Computed values

| crystal | symmetry | method | net magnetic moment μ [μB/atom] |
|---|---|---|---|
| V2SiO4 | Fd-3m | r2SCAN+U | 0.00 |